DFT results

GLLB-SC predicts that MgB2ZrO6 [R-3] (-1.5% biaxial strain in the (0001) plane) has an electron effective mass m* of 2.26 mₑ.